DFT results

crystal & space group & system & theory & result \\
\hline
C11b PdTi$_{2}$ & - & -3% equibiaxial strain in (100) & r2SCAN+D3(BJ) & DOS within ~0.2 eV of E$_{F}$ 0.626 states/eV per atom; mean Fermi velocity ⟨v$_{F}$⟩ 4.162 10⁵ m/s; total energy per atom referenced to zero strain 22.30 meV per atom; ⟨σ$_{∥}$⟩ (tension positive) -7.609 GPa \\
niobium diarsenide & C2/m, #12 & -3% equibiaxial strain in (100) & PET-OMat-S (machine-learned potential) & lowest optical phonon frequency at Γ (imaginary shown as negative) 106.8 cm^-1 \\